DFT (PBEsol) gives tetragonal Hg1 Li2 Se4 Si1 (space group I-42m, No. 121) a Debye temperature from elastic constants of 197.2 K.

DFT (PBEsol) predicts that Cd3Zn2S3Se2 (space group R3m) has a Debye temperature from elastic constants of 237.3 K.